r2SCAN gives Ge at the Σ7 (321)/[1̄11] symmetric tilt GB in bcc Mo (one solute atom per 0.93 nm²) (remark: not checked against measurements) an energy change on moving the solute from a substitutional site in bulk Mo to its most stable site on either fracture surface of -2.11 eV.